DFT results

antiperovskite Sr3SbN [Pm-3m]
functional: r²SCAN+rVV10
mean electron effective mass: 0.29 electron masses

rhombohedral cesium dichloroiodide [R-3m, no. 166]
functional: r²SCAN+rVV10
density: 4.01 g/cm³
energy above competing phases: -52 meV/atom
cohesive energy: 2.60 eV/atom
measured: density 3.86 g/cm³